Calculations on a (110)-oriented surface of InMnI<sub>3</sub> (space group #12) (8.5 Å thick film) with optB88-vdW (remark: not the ground state) yield a magnetic moment of 1.00 μ_B/atom. With r2SCAN+rVV10, we obtain for the (010) surface of PtNi2 (space group Cmcm) (11.0 Å film) a magnetic moment of 0.71 μ_B/atom. With GGA-PBEsol, we obtain for a (110)-oriented surface of MoMn<sub>2</sub>Ga (space group #225) (4.1 Å thick film) (remark: doubtful) a magnetic moment of 0.82 μ_B/atom. Calculations on Sc<sub>5</sub>Al<sub>3</sub>Ir<sub>4</sub>Co<sub>2</sub>Ni<sub>2</sub> (space group #6) with HSE yield a magnetic moment of 0.13 μ_B/atom.